With LAK on r2SCAN geometries, we obtain for an O atom (bonded to 1 In and 3 Zn; 3.36 Å from the defect) at an O vacancy (charge 0; the missing O was bonded to 2 In, 1 Ga and 1 Zn; nearest metals Zn at 1.8 Å, Ga at 1.9 Å, In at 2.6 Å, In at 2.6 Å and Ga at 3.3 Å) in underdense amorphous InGaZnO$_4$ of density 4.75 g/cm³ (remark: such values missed their lab check; a learned potential made the glass) a ¹⁷O quadrupolar coupling constant C_Q of -2.00 MHz.